Within DFT-PBE, diamond-cubic germanium is found to have a maximum zone-centre vibrational frequency of the computational cell of 272.1 cm-1.